Calculated properties

compound; space group; method; result
intermetallic TaMn; Pm-3m; DFT (r2SCAN); "rigidity modulus 129.4 GPa; modulus of elasticity in tension 332 GPa"
sodium tantalum selenide (Na₃TaSe₄); I-43m; DFT (PBE); formation enthalpy -0.98 eV atom⁻¹